Computed values

At the r2SCAN+rVV10 level, SnLaOTe2 (space group P4/nmm, #129) shows a wavelength of the reflectance dip of 450 nm and a R at the reflectance dip of 28 %.